CsIn(TeO3)BrCl (P-1) / HSE06 hybrid DFT / calculated minimum direct band gap: 4.79 eV / calculated band gap in the presence of spin-orbit coupling: 4.58 eV / mass density: 4.31 g cm⁻³ / formation energy ΔE$_{cp}$ relative to the most competing phases: 49 meV atom⁻¹
PdSeS (P212121), temperature: 900, bands: hse06, carriers: electrons, doping: 19 / r2SCAN's bands fitted to HSE06's (with spin-orbit coupling) / E$_g$ used (HSE06+SOC): 0.81 eV
zinc-blende aluminium phosphide (F$\bar{4}$3m, no. 216) / HSE06 hybrid DFT / ΔH$_f$: -0.74 eV per atom; vs measured: formation enthalpy -39.8 kcal/mol (298 K)
Bi$_2$SnPbCs$_2$ (P2$_1$2$_1$2$_1$, no. 19) / r2SCAN meta-GGA / mass density: 5.77 g cm⁻³ / formation energy ΔE$_{cp}$ relative to the most competing phases: 19 meV atom⁻¹ / cohesive energy E$_c$: 2.38 eV per atom